Simulation summary

HISS gives Y2PtZn in P4/mmm an elastic constant C13 of 59.18 GPa, an elastic constant C33 of 133.6 GPa, an elastic constant C44 of 41.81 GPa, a Poisson's ratio (Hill average) of 0.287, a longitudinal speed of sound in a polycrystal of 4.180 km/s and a transverse speed of sound in a polycrystal of 2.285 km/s.

DFT-PBEsol predicts that LiNbTe2 in P63/mmc has an elastic constant C13 of 35.81 GPa, an elastic constant C33 of 78.50 GPa, an elastic constant C44 of 37.22 GPa, a Poisson's ratio (Hill average) of 0.233, a longitudinal speed of sound in a polycrystal of 3.965 km/s and a transverse speed of sound in a polycrystal of 2.339 km/s.

DFT (r2SCAN) predicts that PtPdAgGa in P4mm, No. 99 has an elastic constant C13 of 135.1 GPa, an elastic constant C33 of 195.1 GPa, an elastic constant C44 of 63.64 GPa, a Poisson's ratio (Hill average) of 0.355, a longitudinal speed of sound in a polycrystal of 4.177 km/s and a transverse speed of sound in a polycrystal of 1.982 km/s.

DFT (r2SCAN) gives InAl5As3P3 in P3m1, No. 156 an elastic constant C13 of 40.24 GPa, an elastic constant C33 of 160.6 GPa, an elastic constant C44 of 38.60 GPa, a Poisson's ratio (Hill average) of 0.263, a Vickers hardness (empirical estimate) of 6.733 GPa and a longitudinal speed of sound in a polycrystal of 6.303 km/s.

DFT-PBEsol gives SrLuFe2O5 in P4/mmm, No. 123 an elastic constant C13 of 60.81 GPa, an elastic constant C33 of 168.9 GPa, an elastic constant C44 of 59.76 GPa, a largest spin moment on one atom of 2.720 μB, a Poisson's ratio (Hill average) of 0.263 and a longitudinal speed of sound in a polycrystal of 5.654 km/s.

DFT (r2SCAN) gives In4Al3P6Sb in R3m, No. 160 an elastic constant C13 of 38.20 GPa, an elastic constant C33 of 140.4 GPa, an elastic constant C44 of 33.04 GPa, a Poisson's ratio (Hill average) of 0.274, a Vickers hardness (empirical estimate) of 5.696 GPa and a longitudinal speed of sound in a polycrystal of 5.456 km/s.

DFT-PBEsol predicts that PbGeSO6 in P312 has an elastic constant C13 of 67.90 GPa, an elastic constant C33 of 169.6 GPa, an elastic constant C44 of 47.31 GPa, a Poisson's ratio (Hill average) of 0.300, a longitudinal speed of sound in a polycrystal of 5.827 km/s and a transverse speed of sound in a polycrystal of 3.113 km/s.

DFT-PBEsol predicts that AuAlGeSe4 in I-4 has an elastic constant C13 of 32.24 GPa, an elastic constant C33 of 60.01 GPa, an elastic constant C44 of 27.56 GPa, a Poisson's ratio (Hill average) of 0.278, a longitudinal speed of sound in a polycrystal of 3.346 km/s and a transverse speed of sound in a polycrystal of 1.856 km/s.

DFT-PBEsol predicts that RuGaCl6 in R-3, No. 148 has an elastic constant C13 of 32.02 GPa, an elastic constant C33 of 91.71 GPa, an elastic constant C44 of 36.04 GPa, a largest spin moment on one atom of 0.617 μB, a Poisson's ratio (Hill average) of 0.227 and a longitudinal speed of sound in a polycrystal of 4.524 km/s.

DFT-PBEsol predicts that BaMgPH in P4/nmm, No. 129 has an elastic constant C13 of 29.27 GPa, an elastic constant C33 of 47.48 GPa, an elastic constant C44 of 30.46 GPa, a Poisson's ratio (Hill average) of 0.227, a longitudinal speed of sound in a polycrystal of 4.595 km/s and a transverse speed of sound in a polycrystal of 2.729 km/s.

DFT-PBEsol gives PbB2HfO6 in R-3, No. 148 an elastic constant C13 of 83.54 GPa, an elastic constant C33 of 109.6 GPa, an elastic constant C44 of 36.12 GPa, a Poisson's ratio (Hill average) of 0.317, a longitudinal speed of sound in a polycrystal of 5.112 km/s and a transverse speed of sound in a polycrystal of 2.648 km/s.

DFT-PBEsol gives Co5Al4Ge in P4/mmm, No. 123 an elastic constant C13 of 151.5 GPa, an elastic constant C33 of 266.2 GPa, an elastic constant C44 of 123.5 GPa, a largest spin moment on one atom of 0.564 μB, a Poisson's ratio (Hill average) of 0.284 and a longitudinal speed of sound in a polycrystal of 6.801 km/s.

DFT (r2SCAN) gives In2Al4As5P in P3m1 an elastic constant C13 of 34.77 GPa, an elastic constant C33 of 152.0 GPa, an elastic constant C44 of 31.18 GPa, a Poisson's ratio (Hill average) of 0.271, a Vickers hardness (empirical estimate) of 5.815 GPa and a longitudinal speed of sound in a polycrystal of 5.368 km/s.

DFT (r2SCAN) predicts that Li2SrSe2 in P-3m1 has an elastic constant C13 of 22.80 GPa, an elastic constant C33 of 79.14 GPa, an elastic constant C44 of 30.33 GPa, a Poisson's ratio (Hill average) of 0.211, a longitudinal speed of sound in a polycrystal of 4.554 km/s and a transverse speed of sound in a polycrystal of 2.757 km/s.

DFT-PBEsol predicts that Ba2CaTe3 in P-3m1, No. 164 has an elastic constant C13 of 26.23 GPa, an elastic constant C33 of 53.02 GPa, an elastic constant C44 of 27.98 GPa, a Poisson's ratio (Hill average) of 0.265, a longitudinal speed of sound in a polycrystal of 3.448 km/s and a transverse speed of sound in a polycrystal of 1.950 km/s.

DFT (r2SCAN) gives K2BrI in P4/mmm, No. 123 an elastic constant C13 of 3.86 GPa, an elastic constant C33 of 33.94 GPa, an elastic constant C44 of 4.38 GPa, a Poisson's ratio (Hill average) of 0.273, a longitudinal speed of sound in a polycrystal of 2.857 km/s and a transverse speed of sound in a polycrystal of 1.597 km/s.

DFT-PBEsol gives TiNi2Pd in P4/mmm, No. 123 an elastic constant C13 of 165.0 GPa, an elastic constant C33 of 303.3 GPa, an elastic constant C44 of 136.3 GPa, a Poisson's ratio (Hill average) of 0.288, a longitudinal speed of sound in a polycrystal of 6.190 km/s and a transverse speed of sound in a polycrystal of 3.375 km/s.

DFT-PBEsol predicts that TiTa4Fe5 in P4/mmm, No. 123 has an elastic constant C13 of 173.9 GPa, an elastic constant C33 of 358.4 GPa, an elastic constant C44 of 70.50 GPa, a largest spin moment on one atom of 1.130 μB, a Poisson's ratio (Hill average) of 0.351 and a longitudinal speed of sound in a polycrystal of 5.105 km/s.

DFT-PBEsol predicts that YIrP in P-6m2, No. 187 has an elastic constant C13 of 101.0 GPa, an elastic constant C33 of 139.8 GPa, an elastic constant C44 of 56.49 GPa, a Poisson's ratio (Hill average) of 0.342, a longitudinal speed of sound in a polycrystal of 4.787 km/s and a transverse speed of sound in a polycrystal of 2.344 km/s.

DFT-PBEsol predicts that Li3CuCl4 in R3m, No. 160 has an elastic constant C13 of 22.13 GPa, an elastic constant C33 of 48.06 GPa, an elastic constant C44 of 6.78 GPa, a Poisson's ratio (Hill average) of 0.378, a longitudinal speed of sound in a polycrystal of 4.290 km/s and a transverse speed of sound in a polycrystal of 1.901 km/s.

HISS gives RbIrS2 in P-3m1, No. 164 an elastic constant C13 of 39.34 GPa, an elastic constant C33 of 129.3 GPa, an elastic constant C44 of 34.39 GPa, a Poisson's ratio (Hill average) of 0.263, a longitudinal speed of sound in a polycrystal of 4.641 km/s and a transverse speed of sound in a polycrystal of 2.634 km/s.

DFT-PBEsol predicts that Al4NPAs2 in P-4m2, No. 115 has an elastic constant C13 of 70.71 GPa, an elastic constant C33 of 113.2 GPa, an elastic constant C44 of 56.84 GPa, a median energy of the optical transitions of 4.589 eV, a Poisson's ratio (Hill average) of 0.283 and a Vickers hardness (empirical estimate) of 7.119 GPa.

BEEF-vdW gives Pb2SBr2 in R-3m, No. 166 an elastic constant C13 of 9.72 GPa, an elastic constant C33 of 19.72 GPa, an elastic constant C44 of 4.71 GPa and a Poisson's ratio (Hill average) of 0.298.

DFT (r2SCAN) gives CrIr2Ni9 in P4/mmm, No. 123 an elastic constant C13 of 175.6 GPa, an elastic constant C33 of 305.0 GPa, an elastic constant C44 of 138.4 GPa, a largest spin moment on one atom of 2.876 μB, a Poisson's ratio (Hill average) of 0.296 and a longitudinal speed of sound in a polycrystal of 5.515 km/s.